compound; case; functional; remark; Al 2p3/2 core-level binding energy (CLBE, from the surface's pre-adsorption vacuum level, aligned to one measured peak) [eV]
amorphous Al2O3 with a surface OH density of 7.2 nm⁻²; "surface Al atom (bonded to 4 O, and to F of the adsorbate; 1.5 Å below the adsorbate-free surface's top heavy atom) beside reacted SF4 (split into F2OS (with O from the slab, with no bond to the surface), HF (with H from the slab, with no bond to the surface) and F (on Al)), adsorbed at a surface density of 0.90 × 10¹⁴ per cm²"; r2SCAN ΔSCF on r2SCAN+rVV10 geometries; "its lab check passed, but had no case like this; one small patch, and a learned potential made the glass; the surface is metastable, as it has a lower form; its calibration, in a metal, may not carry over; other products may be lower"; 79.83